Simulation summary

| compound | symmetry | method | result |
|---|---|---|---|
| Al5O3N3 | Pmm2 | r²SCAN | largest component of the Pockels tensor 0.81 pm/V; maximum n³r 5.25 pm/V; maximum n³r/ε with ε along the applied field 0.82 pm/V |
| aluminate sodalite Al6Ca4O12Te | - | r²SCAN | largest component of the Pockels tensor 0.20 pm/V; maximum n³r 1.01 pm/V |
| Al5AgS8 | F-43m | r²SCAN | largest component of the Pockels tensor 0.25 pm/V; maximum n³r 3.71 pm/V; maximum n³r/ε with ε along the applied field 0.34 pm/V |